Simulation summary

Compound & Space group & Functional & Temperature coefficient of resistivity at 300 K [% per K] & ρ(77 K) [μΩ cm] & Resistivity of a 8 nm nanowire along the most favorable of the three axes at 300 K [μΩ cm] & Electronic mean free path λ at T = 300 K weighted by contribution to the current [nm] & τ$_{Drude}$ (300 K) [fs] & Electronic thermal conductivity from the Wiedemann–Franz law at 300 K [W/(m K)] \\
\hline
ZrAgSn2 & P4/nmm & DFT-r2SCAN & 0.35 & 5.3 & 45 & 6.3 & 9.7 & 24 \\
CrB-type RhTh & - & DFT-r2SCAN & 0.34 & 2.9 & 20 & 9.0 & 12 & 53 \\
B33 HfPt & - & DFT-r2SCAN & 0.35 & 3.9 & 23 & 9.8 & 15 & 38 \\
hexagonal Hf$_{2}$S (dihafnium sulfide) & P6$_{3}$/mmc & DFT-r2SCAN & 0.36 & 7.4 & 65 & 6.0 & 12 & 17 \\